Computed values

We ran LDA on Li6Cu8Cd15 (R-3m) and found that its crystallographic density D_x is 8.45 g/cm³ and its DOS at E_F is 0.27 per eV per atom.
We ran r²SCAN+D4 on ε-Zn(OH)2 and found that its crystallographic density D_x is 3.20 g/cm³ and its E_hull (compound itself excluded from the hull) is 4 meV per atom. In the lab, it shows a density of 3.05 g/cm³ (orthorhombic, 298 K).
We ran r²SCAN on RbScH4 (P4/mmm) and found that its crystallographic density D_x is 2.23 g/cm³, its E_hull (compound itself excluded from the hull) is 156 meV per atom and its E_coh is 2.68 eV atom⁻¹.
We ran r²SCAN on NbP3O10 (P1) and found that its crystallographic density D_x is 2.94 g/cm³ and its E_coh is 5.60 eV atom⁻¹.
We ran r²SCAN+D4 on Y2AsO3F3 (P-1) and found that its crystallographic density D_x is 4.39 g/cm³ and its E_hull (compound itself excluded from the hull) is 66 meV per atom.
We ran r²SCAN+rVV10 on RuSi4P4 (P1) and found that its crystallographic density D_x is 3.72 g/cm³, its E_hull (compound itself excluded from the hull) is -85 meV per atom and its E_coh is 4.88 eV atom⁻¹.
We ran r²SCAN on NiSi3P4 (I-42m) and found that its crystallographic density D_x is 3.20 g/cm³, its E_hull (compound itself excluded from the hull) is -14 meV per atom and its E_coh is 4.32 eV atom⁻¹.
We ran r²SCAN on BaP8 (C2/m) and found that its crystallographic density D_x is 3.15 g/cm³, its E_hull (compound itself excluded from the hull) is 108 meV per atom, its E_coh is 3.54 eV atom⁻¹ and its DOS at E_F is 0.11 per eV per atom.
We ran r²SCAN on Ti3Ir2PtGa3 (P-62m) and found that its crystallographic density D_x is 11.30 g/cm³, its E_coh is 5.60 eV atom⁻¹ and its DOS at E_F is 0.229 per eV per atom.
When CsCu3S2 (P-3m1) is calculated with r²SCAN+rVV10, the crystallographic density D_x is 4.09 g/cm³, the E_hull (compound itself excluded from the hull) is 15 meV per atom and the E_coh is 3.81 eV atom⁻¹.
When ordered Mg0.25Hg0.5Zn0.25S (I-42m) is calculated with r²SCAN, the crystallographic density D_x is 5.49 g/cm³, the E_hull (compound itself excluded from the hull) is 36 meV per atom and the E_coh is 2.74 eV atom⁻¹.
We ran r²SCAN+rVV10 on Sc3As2Te (P-3m1) and found that its crystallographic density D_x is 5.22 g/cm³, its E_hull (compound itself excluded from the hull) is 24 meV per atom, its E_coh is 5.12 eV atom⁻¹ and its DOS at E_F is 0.27 per eV per atom.